Simulation summary

When a $\mathrm{N_{S}}$ center (site 4 of 8) in S8 Sn1 Ta2 W1 (P1, no. 1) (site fraction 1/16) is calculated with r2SCAN+rVV10 (remark: doubtful: it includes the strain energy of another functional's geometry), the energy of substitution is 0.63 eV. When Al1 In2 Sc5 (I4/mmm, no. 139) is calculated with HSE06, the calculated E$_{gap}$ is 0.00 eV. We ran r2SCAN on the (110) surface of AuZnGe (F-43m) (6.4 Å film) and found that its density of states N(E) averaged over approximately E$_F$ ± 0.2 eV is 0.297 states/eV per atom. We ran HISS on Br substituting for Te (7-fold site) in Sc7Si2Te2 (Imm2) (1 in 6) and found that its density of states N(E) averaged over approximately E$_F$ ± 0.4 eV is 0.540 states/eV per atom.